According to PBE0, the Hf_La–N_O center in hexagonal La2O3 (remark: the host may rearrange around Hf_La–N_O(+6); Hf_La–N_O(+6) may not be converged; the host may rearrange around N_O(+5); N_O(+5) may not be converged) has a binding energy (positive means attraction) for (Hf_La-N_O)^+6 from Hf_La^+1 + N_O^+5 of 0.50 eV. At the r2SCAN level, the C_Al–H_i center in sapphire (Al2O3) (remark: the host may rearrange around C_Al–H_i(-3); the host may rearrange around C_Al(-2)) shows a binding energy (positive means attraction) for (C_Al-H_i)^-3 from C_Al^-2 + H_i^-1 of 3.39 eV. At the HSE06 level, the F_O–V_Ti center in anatase TiO2 (No. 141) shows a binding energy (positive means attraction) for Fermi energy at the conduction band edge of 0.77 eV. At the r2SCAN level, the O_i–O_i center in ordered Hf0.5Zr0.5O2 (No. 7) (an ordered alloy) (remark: the host may rearrange around O_i–O_i(+4); O_i–O_i(+4) may not be converged; the host may rearrange around O_i(+2)) shows a binding energy (positive means attraction) for (O_i-O_i)^+4 from O_i^+2 + O_i^+2 of 0.07 eV. At the HSE06 level, the Al_Sn–F_O center in rutile SnO2 shows a binding energy (positive means attraction) for (Al_Sn-F_O)^+1 from Al_Sn^0 + F_O^+1 of 0.42 eV and a binding energy (positive means attraction) for (Al_Sn-F_O)^0 from Al_Sn^-1 + F_O^+1 of 0.80 eV. At the HSE06 level, the In_Si–P_Si center in diamond cubic Si shows a binding energy (positive means attraction) for Fermi energy at the valence band edge of 0.74 eV, a binding energy (positive means attraction) for Fermi energy at mid-gap of 0.88 eV, a binding energy (positive means attraction) for Fermi energy at the conduction band edge of 0.88 eV and a binding energy (positive means attraction) for neutral defects of 1.89 eV. According to HSE06, the Mg_Zr–Sr_Zr center in monoclinic ZrO2 has a binding energy (positive means attraction) for Fermi energy at mid-gap of -0.52 eV and a binding energy (positive means attraction) for Fermi energy at the conduction band edge of -0.52 eV. According to HSE06, Be on Ga's site next to interstitial Li in zinc-blende GaAs (F-43m) has a binding energy (positive means attraction) for Fermi energy at the valence band edge of 0.32 eV, a binding energy (positive means attraction) for Fermi energy at mid-gap of 0.32 eV, a binding energy (positive means attraction) for Fermi energy at the conduction band edge of 0.32 eV and a binding energy (positive means attraction) for neutral defects of 1.67 eV. At the r2SCAN level, the C_O–V_O center in quartz (SiO2) (No. 154) (remark: the host may rearrange around C_O–v_O(+4); C_O–v_O(+4) may not be converged) shows a binding energy (positive means attraction) for (C_O-V_O)^+4 from C_O^+2 + V_O^+2 of -2.17 eV. According to HSE06, the Si_Y–H_i center in cubic Y2O3 has a binding energy (positive means attraction) for (Si_Y-H_i)^+2 from Si_Y^+1 + H_i^+1 of 0.39 eV and a binding energy (positive means attraction) for (Si_Y-H_i)^0 from Si_Y^+1 + H_i^-1 of 0.25 eV. At the HSE06 level, C on O's site next to Nb on Hf's site in monoclinic HfO2 (P21/c) (remark: C_O–Nb_Hf(+5) may not be converged) shows a binding energy (positive means attraction) for (C_O-Nb_Hf)^+5 from C_O^+4 + Nb_Hf^+1 of -0.70 eV. At the HSE06 level, the C_O–Sn_Ga center in monoclinic Ga2O3 (remark: C_O–Sn_Ga(+5) may not be converged) shows a binding energy (positive means attraction) for (C_O-Sn_Ga)^+5 from C_O^+4 + Sn_Ga^+1 of -0.99 eV. At the PBE0 level, the C_O–F_O center in bixbyite In2O3 (No. 206) (remark: C_O–F_O(+7) may not be converged; C_O(+6) may not be converged) shows a binding energy (positive means attraction) for (C_O-F_O)^+7 from C_O^+6 + F_O^+1 of -1.83 eV. At the HSE06 level, the V_Ge–V_Si center in zinc-blende Si0.5Ge0.5 (an ordered alloy) (remark: v_Ge–v_Si can rearrange into a lower defect; v_Ge(-1) can rearrange into a lower defect) shows a binding energy (positive means attraction) for (V_Ge-V_Si)^-2 from V_Ge^-1 + V_Si^-1 of 1.79 eV. At the HSE06 level, the C_Si–O_i center in β-Si3N4 (remark: C_Si–O_i(+2) can rearrange into a lower defect; C_Si–O_i can rearrange into a lower defect; the host may rearrange around C_Si–O_i(+2)) shows a binding energy (positive means attraction) for Fermi energy at the valence band edge of 1.19 eV. At the HSE06 level, a vacancy of P next to interstitial H in zinc-blende GaP (F-43m) (remark: v_P–H_i can rearrange into a lower defect; v_P can rearrange into a lower defect) shows a binding energy (positive means attraction) for (V_P-H_i)^+2 from V_P^+1 + H_i^+1 of 1.37 eV, a binding energy (positive means attraction) for (V_P-H_i)^0 from V_P^-1 + H_i^+1 of 2.00 eV and a binding energy (positive means attraction) for (V_P-H_i)^-1 from V_P^0 + H_i^-1 of 1.97 eV. At the HSE06 level, the O_S–Ti_Mo center in 2H-MoS2 (No. 194) shows a binding energy (positive means attraction) for (O_S-Ti_Mo)^0 from O_S^0 + Ti_Mo^0 of 0.43 eV, a binding energy (positive means attraction) for (O_S-Ti_Mo)^-1 from O_S^0 + Ti_Mo^-1 of 0.38 eV and a binding energy (positive means attraction) for (O_S-Ti_Mo)^-2 from O_S^0 + Ti_Mo^-2 of 0.30 eV. At the HSE06 level, the N_O–V_O center in cuprite (Cu2O) shows a binding energy (positive means attraction) for (N_O-V_O)^0 from N_O^0 + V_O^0 of 0.03 eV and a binding energy (positive means attraction) for (N_O-V_O)^-1 from N_O^-1 + V_O^0 of 0.12 eV. According to HSE06, La on Ca's site next to O on F's site in CaF2 (Fm-3m) (remark: the host may rearrange around La_Ca–O_F(+2); the host may rearrange around O_F(+1)) has a binding energy (positive means attraction) for (La_Ca-O_F)^+2 from La_Ca^+1 + O_F^+1 of -0.51 eV. At the HSE06 level, F on O's site next to Li on Be's site in wurtzite BeO (P63mc) shows a binding energy (positive means attraction) for Fermi energy at the valence band edge of 0.49 eV, a binding energy (positive means attraction) for Fermi energy at mid-gap of 1.24 eV and a binding energy (positive means attraction) for neutral defects of 8.58 eV. According to HSE06, Ca on Al's site next to Li on Al's site in wurtzite AlN (P63mc) has a binding energy (positive means attraction) for (Ca_Al-Li_Al)^0 from Ca_Al^0 + Li_Al^0 of 1.17 eV, a binding energy (positive means attraction) for (Ca_Al-Li_Al)^-2 from Ca_Al^-1 + Li_Al^-1 of -0.02 eV and a binding energy (positive means attraction) for (Ca_Al-Li_Al)^-3 from Ca_Al^-1 + Li_Al^-2 of -0.86 eV. According to HSE06, a vacancy of O next to a vacancy of O in HfSiO4 (I41/amd) has a binding energy (positive means attraction) for Fermi energy at the valence band edge of 0.92 eV, a binding energy (positive means attraction) for Fermi energy at mid-gap of 0.64 eV and a binding energy (positive means attraction) for neutral defects of 0.18 eV. At the HSE06 level, the Be_Ga–Sn_Ga center in wurtzite GaN shows a binding energy (positive means attraction) for (Be_Ga-Sn_Ga)^0 from Be_Ga^-1 + Sn_Ga^+1 of 0.56 eV. At the HSE06 level, the Ga_Zn–Sn_Zn center in B4 ZnO shows a binding energy (positive means attraction) for Fermi energy at the valence band edge of -0.81 eV, a binding energy (positive means attraction) for Fermi energy at mid-gap of -0.81 eV, a binding energy (positive means attraction) for Fermi energy at the conduction band edge of 0.00 eV and a binding energy (positive means attraction) for neutral defects of 0.00 eV.